Simulation summary

r²SCAN gives Y2PdAs2 (10-10) (P6_3mc, no. 186) (11.0 Å thick film) a work function φ of 3.57 eV.
r²SCAN predicts that a neutral N interstitial in Y6ScGaN8 (P2/m) (32-atom cell, from the pure elements) has a formation energy of 1.73 eV.
MS1 predicts that the (110) surface of NbV4Fe5 (P4/mmm) (4.0 Å film) (remark: doubtful) has a work function φ of 4.38 eV.
PET-OMAD-S (machine-learned potential) gives the (110) surface of Ba3Mg4La (P4/mmm) (5.9 Å film) a surface energy of 0.36 J/m².